formula, case, method, remark, result
a-Ta2O5, "reaction Ta-O + NH3 → Ta-NH2 + H-O of one molecule with one Ta-O bond, attack at the Ta of one TaO5 unit, 1.92 Å bond picked for low final-state energy, leaving O shared by 2 Ta with a bridging angle of 153°", transition-state theory on r2SCAN+rVV10, not checked against measurements; a learned potential made the glass; the attacked bond doesn't fully break; no tunnelling or back reaction, "log10 of the prefactor in s⁻¹ (including the zero-point term, 25 °C) 15.0; log10 of the prefactor in s⁻¹ (including the zero-point term, 400 °C) 13.8; log10 of the prefactor in s⁻¹ (including the zero-point term, 900 °C) 13.5"
hydrogenated amorphous silicon carbon nitride (SiCN:H) with 39 at.% H (model composition Si36N22C28H54), "reaction Si-N + CH3OH → Si-OCH3 + H-N of one molecule with one Si-N bond, N bound to 3 Si is displaced from Si with 2 N and 2 C ligands, at a single representative 1.72 Å bond forming Si–N–Si angles of 113° and 121°", transition-state theory on r2SCAN+rVV10, not checked against measurements; the glass is a bond-switching model; the attacked bond doesn't fully break; no tunnelling or back reaction, "log10 of the prefactor in s⁻¹ (including the zero-point term, 25 °C) 12.0; log10 of the rate constant in s⁻¹ (once the molecule is beside the bond, 400 °C) -5.4; log10 of the rate per bond in s⁻¹ (in equilibrium with the gas at 1 bar, 400 °C) -8.0; log10 of the prefactor in s⁻¹ (including the zero-point term, 400 °C) 11.1; log10 of the rate constant in s⁻¹ (once the molecule is beside the bond, 900 °C) 1.4; log10 of the rate per bond in s⁻¹ (in equilibrium with the gas at 1 bar, 900 °C) -2.7"
phosphosilicate glass with one P to eight Si (modelled as Si32P4O74), "reaction P=O + H2O → P(OH)-OH of one molecule with one P=O bond, at one 1.45 Å bond picked as typical, with the attacked P bonded to O at 1.45, O at 1.55, O at 1.55 and O at 1.59 Å, and the double bond's O to 1 P", transition-state theory on r2SCAN+rVV10, not checked against measurements; the glass is a bond-switching model; no tunnelling or back reaction, "log10 of the prefactor in s⁻¹ (including the zero-point term, 900 °C) 12.1"
hydrogenated amorphous silicon carbide (SiC:H) with 42% H (modelled as Si40C44H60), "reaction Si-Si + HCl → Si-Cl + H-Si of one molecule with one Si-Si bond, at one 2.28 Å bond picked for a low transition state, with the attacked Si bonded to 2 C and 2 Si, and the leaving Si to 3 C and 1 Si at angles of 103°, 112° and 117° to the bond", transition-state theory on r2SCAN+rVV10, not checked against measurements; the glass is a bond-switching model; other bonds change too; no tunnelling or back reaction, "log10 of the prefactor in s⁻¹ (including the zero-point term, 25 °C) 13.5; log10 of the rate constant in s⁻¹ (once the molecule is beside the bond, 400 °C) 5.8; log10 of the rate per bond in s⁻¹ (in equilibrium with the gas at 1 bar, 400 °C) -3.1; log10 of the prefactor in s⁻¹ (including the zero-point term, 400 °C) 12.9; log10 of the rate constant in s⁻¹ (once the molecule is beside the bond, 900 °C) 8.7; log10 of the rate per bond in s⁻¹ (in equilibrium with the gas at 1 bar, 900 °C) 0.7"
amorphous SiO2 with one OH group to six Si (modelled as Si36O75H6), "reaction Si-OH + H2O → Si-OH + H2O of one molecule with one Si-OH bond, at one 1.62 Å bond picked as typical, with the attacked Si bonded to 4 O, and the leaving O to 1 H and 1 Si at an angle of 118° to the bond", transition-state theory on r2SCAN+rVV10, not checked against measurements; the glass is a bond-switching model; the highest of 2 saddles; no tunnelling or back reaction, "log10 of the prefactor in s⁻¹ (including the zero-point term, 25 °C) 14.0; log10 of the rate constant in s⁻¹ (once the molecule is beside the bond, 400 °C) 2.1; log10 of the rate per bond in s⁻¹ (in equilibrium with the gas at 1 bar, 400 °C) -2.4; log10 of the prefactor in s⁻¹ (including the zero-point term, 400 °C) 13.1; log10 of the rate constant in s⁻¹ (once the molecule is beside the bond, 900 °C) 6.5; log10 of the rate per bond in s⁻¹ (in equilibrium with the gas at 1 bar, 900 °C) 0.6"
porous OSG (SiCOH) with CH3/Si = 2/3 (Si27C18O45H54 cell), "reaction Si-CH3 + HF → Si-F + CH4 of one molecule with one Si-CH3 bond, single site chosen for a low-energy product: bond length 1.84 Å, Si under attack with 3 O and 1 C neighbors, departing C with 3 H and 1 Si neighbors and angles to the bond of 109°, 111° and 113°", transition-state theory on r2SCAN+rVV10, not checked against measurements; the glass is a bond-switching model; no tunnelling or back reaction, "log10 of the prefactor in s⁻¹ (including the zero-point term, 900 °C) 12.5"
hydrogenated amorphous silicon carbonitride (SiCN:H) with 21% H (modelled as Si46N32C26H28), "reaction Si-H + H2O → Si-OH + H2 of one molecule with one Si-H bond, at one 1.46 Å bond picked as typical, with the attacked Si bonded to 1 H and 3 N, and the leaving H to 1 Si", transition-state theory on r2SCAN+rVV10, not checked against measurements; the glass is a bond-switching model; other bonds change too; no tunnelling or back reaction, "log10 of the prefactor in s⁻¹ (including the zero-point term, 25 °C) 15.1; log10 of the prefactor in s⁻¹ (including the zero-point term, 400 °C) 13.9; log10 of the prefactor in s⁻¹ (including the zero-point term, 900 °C) 13.6"
organosilicate glass (SiCOH) with one methyl group to each Si (modelled as Si22C22O33H66), "reaction Si-CH3 + H2 → Si-H + CH4 of one molecule with one Si-CH3 bond, at one 1.84 Å bond picked as typical, with the attacked Si bonded to 3 O and 1 C, and the leaving C to 3 H and 1 Si at angles of 110°, 111° and 113° to the bond", transition-state theory on r2SCAN+rVV10, not checked against measurements; the glass is a bond-switching model; other bonds change too; no tunnelling or back reaction, "log10 of the prefactor in s⁻¹ (including the zero-point term, 25 °C) 11.2; log10 of the rate constant in s⁻¹ (once the molecule is beside the bond, 400 °C) -11.7; log10 of the rate per bond in s⁻¹ (in equilibrium with the gas at 1 bar, 400 °C) -16.8; log10 of the prefactor in s⁻¹ (including the zero-point term, 400 °C) 11.2; log10 of the rate constant in s⁻¹ (once the molecule is beside the bond, 900 °C) -2.1; log10 of the rate per bond in s⁻¹ (in equilibrium with the gas at 1 bar, 900 °C) -6.8"
a-HfSiO4, "reaction Hf-O + H2 → Hf-H + H-O of one molecule with one Hf-O bond, reaction at one typical 2.07 Å bond, where the attacked Hf has 6 O ligands and the departing O binds 1 Si and 2 Hf at 100° and 141° to that bond", transition-state theory on r2SCAN+rVV10, "not checked against measurements; a learned potential made the glass; rough, as the saddle's unstable mode wasn't resolved; the attacked bond doesn't fully break; no tunnelling or back reaction", "log10 of the prefactor in s⁻¹ (including the zero-point term, 25 °C) 10.4; log10 of the prefactor in s⁻¹ (including the zero-point term, 400 °C) 10.9; log10 of the prefactor in s⁻¹ (including the zero-point term, 900 °C) 11.0"
"SiN:H (amorphous, H content 20 at.%, model Si44N62H26)", "reaction Si-N + NH3 → Si-NH2 + H-N of one molecule with one Si-N bond, at a typical 1.75 Å bond making Si–N–Si angles of 116° and 125°, target Si bonded to 4 N, leaving N to 3 Si", transition-state theory on r2SCAN+rVV10, not checked against measurements; the glass is a bond-switching model; the attacked bond doesn't fully break; no tunnelling or back reaction, "log10 of the prefactor in s⁻¹ (including the zero-point term, 900 °C) 12.7"
"SiOₓ glass (x = 1.75, simulated as Si40O70)", "reaction Si-O + H2O → Si-OH + H-O of one molecule with one Si-O bond, at one 1.64 Å bond picked for a low transition state and for a low product, with the attacked Si bonded to 3 O and 1 Si, and the leaving O to 2 Si at an angle of 139° to the bond", transition-state theory on r2SCAN+rVV10, not checked against measurements; the glass is a bond-switching model; no tunnelling or back reaction, "log10 of the prefactor in s⁻¹ (including the zero-point term, 25 °C) 12.7; log10 of the rate constant in s⁻¹ (once the molecule is beside the bond, 400 °C) 5.5; log10 of the rate per bond in s⁻¹ (in equilibrium with the gas at 1 bar, 400 °C) 2.0; log10 of the prefactor in s⁻¹ (including the zero-point term, 400 °C) 11.8; log10 of the rate constant in s⁻¹ (once the molecule is beside the bond, 900 °C) 7.9; log10 of the rate per bond in s⁻¹ (in equilibrium with the gas at 1 bar, 900 °C) 3.4"
amorphous SiOₓ with x = 1.5 (modelled as Si44O66), "reaction Si-O + HF → Si-F + H-O of one molecule with one Si-O bond, at one 1.63 Å bond picked as typical, with the attacked Si bonded to 3 O and 1 Si, and the leaving O to 2 Si at an angle of 146° to the bond", transition-state theory on r2SCAN+rVV10, not checked against measurements; the glass is a bond-switching model; no tunnelling or back reaction, "log10 of the prefactor in s⁻¹ (including the zero-point term, 900 °C) 11.6"